{"formula": "freestanding (-111)-oriented monoclinic ZrO₂ (P21/c) thin film with a thickness of 6 cation layers", "case": "bare, doped with 1 Si for Zr per 44 Å² cell, dopants in the second cation layer", "xc": "LDA on r2SCAN+rVV10 geometries", "remark": "the same calculation in r2SCAN+rVV10 missed its lab check", "seg. energy vs. mid-slab position (negative = favourable) [eV per Si]": -0.169}
{"formula": "freestanding (-111)-oriented monoclinic Hf₀.₅Zr₀.₅O₂ (P21/c) thin film with a thickness of 6 cation layers", "case": "Hf and Zr in alternate planes, bare, doped with 1 Si for Hf per 44 Å² cell, dopants in the second cation layer", "xc": "PBEsol on r2SCAN+rVV10 geometries", "remark": "the same calculation in r2SCAN+rVV10 missed its lab check", "seg. energy vs. mid-slab position (negative = favourable) [eV per Si]": -0.014}
{"formula": "a free-standing (-111) film of 6 cation layers cut from monoclinic (P21/c) HfO2", "case": "2×1 cell, bare, doped with 1 Si for Hf per 87 Å² cell, dopants in the outermost cation layer", "xc": "r2SCAN on r2SCAN+rVV10 geometries", "remark": "the same calculation in r2SCAN+rVV10 missed its lab check", "seg. energy vs. mid-slab position (negative = favourable) [eV per Si]": -1.262}